Simulation summary

Calculations on rhombohedral ordered Cs₀.₅K₀.₅Cl₀.₅I₀.₅ (R3m) with r²SCAN yield an electron effective mass m* of 0.40 m₀.
With GGA-PBE, we obtain for tetragonal ordered Ba₀.₅Ca₀.₅TiO₃ (P4/mmm) an electron effective mass m* of 0.59 m₀.